CoCl + O⁻ channel of DEA to gaseous CoOCl / CCSD(T)//ωB97X-D3(BJ) (remark: not checked against measurements; some of this molecule's thresholds have a large triples correction; spin-contaminated) / thermodynamic threshold energy at 0 K: 3.18 eV
CrB-type HfAl, single-crystalline, (110) top surface, I ∥ [001], specularity parameter p = 0 at all surfaces / r2SCAN + a Boltzmann size-effect model (remark: not checked against measurements; its bulk resistivity comes from a calculation that missed its lab check) / line resistivity at 295 K (5 nm CD, aspect ratio 1): 63.3 μΩ cm / line resistivity at 295 K (10 nm CD, aspect ratio 1): 50.5 μΩ cm / line resistivity at 295 K (20 nm CD, aspect ratio 1): 43.5 μΩ cm
amorphous Ga₂O₃ (a-Ga₂O₃), O atom (bonded to 3 Ga at 1.83 to 1.98 Å) (the higher in coupling of 2 such), undefected host, quenched structure no. 1 / r2SCAN with semicore states (remark: such values missed their lab check; a learned potential made the glass) / oxygen-17 quadrupolar coupling C_Q: 5.99 MHz
surface reaction SiI₂_ads → SiI_ads + I_ads on CoSi(100), Co/Si termination / harmonic transition-state theory on rev-vdW-DF2 (remark: this method missed its lab check on barriers) / log10(kf/s⁻¹) at 200 °C: 10.7 / log10(kf/s⁻¹) at 300 °C: 11.0 / log10(kf/s⁻¹) at 400 °C: 11.2 / log10 of the site-normalized backward rate constant in s⁻¹ at unit coverages, 300 °C: 11.3 / log10 of the reaction probability per incident gas molecule at 300 °C: 0.0
CSL Σ=3 asymmetric tilt boundary in fcc Cu, with (11 11 1̄) of one grain facing (115) of the other and a common [11̄0] tilt axis / r²SCAN / shortest copper-copper distance: 2.39 angstrom
CdS (P63mc), slip by 1/3[-12-10] on (10-10), between atomic planes 2.32 Å apart, under 3% compressive strain along the plane's normal, counting the work against that constant stress / r²SCAN (remark: not checked against measurements) / unstable SFE with out-of-plane relaxation only: 578 mJ/m² / fraction of the full slip at which the generalized stacking fault energy peaks, relaxed only along the normal: 0.5 / ideal shear strength (atoms relaxed only normal to the slip plane): 4.77 GPa
aluminum arsenide, Al-site P (P_Al) / HSE06 / zero-phonon line for hole capture in charge state 0: 1.24 eV / relaxation energy for hole capture in charge state 0: 0.23 eV / average vibrational quantum for hole capture by a center of charge 0: 36 meV / S (Huang–Rhys, lower bound) for h⁺ capture at q = 0: 6.2 / classical activation energy for non-radiative capture of a hole by the defect with charge 0: 1.13 eV / free-to-bound emission peak (radiative hole capture, initial q = 0): 1.01 eV
SiCl2CH3 adsorbed on W(110) / rev-vdW-DF2 / d(Si_ads–W_surf), shortest: 2.46 angstrom / d(Cl_ads–W_surf), shortest: 2.60 angstrom / carbon–hydrogen bond length in the adsorbate: 1.10 angstrom / carbon–silicon bond length in the adsorbate: 1.88 angstrom / silicon–chlorine bond length in the adsorbate: 2.24 angstrom